## wurtzite AlN, Zn_Al–Zr_Al complex, charge -1, spin 1/2, about Cs symmetry, nucleus: N with 3 Al at 1.86 to 1.87 Å and 1 Zr at 2.26 Å, 2.26 Å from the atom with the most spin
HSE06 results
¹⁴N A-tensor eigenvalue of smallest magnitude: 0.07 MHz
¹⁴N A-tensor eigenvalue of intermediate magnitude: -3.97 MHz
largest-magnitude principal component of the nitrogen-14 hyperfine interaction: -4.41 MHz
core-polarization correction to the ¹⁴N Fermi-contact hyperfine coupling: -0.46 MHz

## monoclinic ZrO2, Sc_Zr–Ta_Zr complex, charge +1, spin 1/2, about C1 symmetry, nucleus: Sc with 7 O at 2.06 to 2.27 Å, part of the defect, 2.14 Å from the atom with the most spin
DD-PBE0 on HSE06 geometries results
remark: not checked against measurements
eQV_zz/h at the ⁴⁵Sc nucleus: -5.63 MHz

## amorphous InGaZnO_x (In/Ga/Zn molar ratio 5/1/3), O atom (bonded to 2 In and 2 Zn; 3.38 Å from the defect) at an O vacancy (charge +2; the missing O was bonded to 1 In, 1 Ga and 1 Zn; nearest metals Ga at 1.8 Å, Zn at 2.1 Å, In at 2.4 Å, Zn at 3.3 Å and In at 3.4 Å)
r2SCAN results
remark: not checked against measurements; a learned potential made the glass; without the cell's charged background, about 0.2 eV higher per unit of positive charge; with the core hole its sign may differ
O 1s XPS binding energy shift (initial-state approximation) referenced to the mean of all O sites in the defect-free film: -0.02 eV
initial-state oxygen 1s core-electron binding energy minus that of the same atom without the defect: -0.24 eV

## rutile SnO2, point defect Cr_Sn, charge-neutral, N↑ − N↓ = 2
PBEsol results
d_Cr–O (2 nearest O): 1.93 Å
Cr–O distance (3rd to 6th nearest O atoms): 1.95 Å

## gaseous GeBrI, name: bromoiodogermylene
binary-encounter-Bethe (BEB) theory on Hartree-Fock orbitals with an ωB97M-V threshold results
remark: this method missed its lab check
peak electron-impact TICS: 13.0 Å²

## Bi at the Σ9 symmetric tilt grain boundary with [1-10] tilt axis and (114) habit plane in fcc Cu, solute on the Cu site 1.0 Å away from the interface plane, boundary area of 1.08 nm² per solute atom
r2SCAN results
remark: this method missed its lab check
solute segregation energy, referenced to a substitutional site in bulk Cu (negative values favour segregation): -0.30 eV

## Rh(CH2CHCH2)(CO)2 adsorbed on Rh(100)
rev-vdW-DF2 results
remark: this method missed its lab check
Ead (negative = bound): -3.73 eV
E_f (vs. Rh(s), CH4(g), H2O(g), H2(g)): 3.94 eV

## adsorbate-free anatase TiO2(101), reaction ZrCl4 → ZrCl3* + Cl* (dissociative adsorption), in-plane supercell area of 1.16 nm²
HSE06-D3(BJ)//r²SCAN+rVV10 results
remark: r2SCAN+rVV10 missed its lab check on barriers; a higher saddle may lie on the way
activation energy Ea measured from the adsorbed state: 1.01 eV
transition-state energy relative to the separated reactants: -1.91 eV
reverse barrier: 0.21 eV

## amorphous InGaZnO_x (In/Ga/Zn molar ratio 5/1/6), O atom (bonded to 2 In and 2 Zn; 3.82 Å from the defect) at interstitial H (charge -1; as a hydroxyl; nearest metals In at 2.7 Å, Zn at 2.7 Å, Ga at 2.8 Å, Zn at 2.8 Å and Zn at 3.3 Å)
r2SCAN results
remark: not checked against measurements; a learned potential made the glass; it may ionize in a larger cell; metals trap two of the electrons, and in HSE06 such forms are almost never as stable as charge +1; without the cell's charged background, about 0.2 eV higher per unit of positive charge; with the core hole its sign may differ
O 1s XPS binding energy shift (initial-state approximation) referenced to the mean of all O sites in the defect-free film: -0.02 eV
initial-state oxygen 1s core-electron binding energy minus that of the same atom without the defect: 0.15 eV

## amorphous InGaZnO_x (In/Ga/Zn molar ratio 3/2/1), H on metal at an O vacancy holding two H (charge 0)
HSE06 on r²SCAN geometries results
remark: such values missed their lab check, which had only other elements; a learned potential made the glass; some sites include a lasting rearrangement of the glass
avg. absolute ²H QCC (C_Q, 16 sites): 0.073 MHz
magnitude of the ²H NQCC C_Q, lowest of 16 sites: 0.048 MHz
highest absolute value of C_Q(²H) across 16 sites: 0.109 MHz
1σ spread in the magnitude of C_Q(²H) across 16 sites: 0.015 MHz
²H NQCC magnitude abs(C_Q), averaged over the 3 sites where it is bonded to 1 Ga and 1 Zn: 0.083 MHz
²H NQCC magnitude abs(C_Q), averaged over the 6 sites where it is bonded to 1 In and 1 Ga: 0.068 MHz

## MgAl2O4 spinel (space group Fd-3m), interstitial Ti
r²SCAN with HSE06 band edges results
remark: a lower state may be missing; less sure for a partly filled d or f shell; the host's gap may be too narrow
(+2/+1) double donor level above the valence band: 6.18 eV
(+2/+1) double donor level below the conduction band: 1.00 eV
(+1/0) donor level above the valence band: 6.92 eV
(+1/0) donor level below the conduction band: 0.26 eV

## aluminum (110) (clean starting surface, added fluorine coverage 1.1 nm⁻²), recoil ejection of F from the surface, outermost F atom with 1 F-Al bond to the surface, 6.581 eV recoil along the outward surface normal, 0.90 nm² cell, 0 K, single trajectory
r²SCAN molecular dynamics results
remark: the fragment may still share charge with the slab where its flight was stopped
potential energy gain after 74.97 fs: 5.37 eV

## amorphous In-Ga oxide (In:Ga = 1:5), Ga atom (neighbours O at 1.84, 1.85 and 1.88 Å; H at 1.66 Å; nearest metal Ga at 3.10 Å; 1.66 Å from the defect) at an O vacancy holding one H (charge +1; as H on metal; the missing O was bonded to 3 Ga; nearest metals Ga at 1.7 Å, Ga at 2.1 Å, Ga at 2.2 Å, Ga at 3.4 Å and Ga at 3.6 Å)
HSE06 ΔSCF on r²SCAN geometries results
remark: not checked against measurements; a learned potential made the glass; the structure isn't a minimum in HSE06; without the cell's charged background, about 0.2 eV higher per unit of positive charge
Ga 2p core-level binding energy shift relative to the Ga average in the defect-free film: 0.77 eV

## near-interfacial V_O defect with one Cl atom added, a-HfO2 on a-SiO2, depth in a-HfO2 = 0.3 Å, relative to interface 1
HSE06 results
remark: one site in one model; shallow levels aren't counted
stable charge state at the a-HfO2 VBM: 1 e
defect charge state with the Fermi level at the conduction band edge of amorphous HfO2: -1 e

## •N≡Ga2Al dangling bond with an added F, near the interface of Si3N4 on polar-face Al0.25Ga0.75N, 1.1 Å deep in Al0.25Ga0.75N, interface 2, N-face (000-1) Al0.25Ga0.75N/Si3N4
HSE06 results
remark: one site in one model; shallow levels aren't counted; a lower structure may be missing; the passivant doesn't stay bonded at the defect; the defect moves or rebonds away from this site; a nearby site is lower; a lower state of another sort isn't counted; its depth differs with its charge
preferred charge state in the p-type limit (Fermi level at the Al0.25Ga0.75N VBM): 0.00 e
favored charge state under n-type-limit conditions, EF = EC of Al0.25Ga0.75N: -2 e

## pristine Si(001)(2×1), band of the O-H stretch of OH bonded to Ge (one mode per cell) at the reacting site after the step H2O(g) → OH* + H* (at neighbouring atoms of two dimers in one row (bare Ge and bare Ge)), in-plane cell area of 2.4 nm²
r²SCAN+rVV10 results
remark: the product may have lower forms
harmonic wavenumber: 3776 cm-1
band position with Morse anharmonic correction: 3588 cm-1
vibrational wavenumber in the harmonic approximation with hydrogen exchanged for deuterium: 2750 cm-1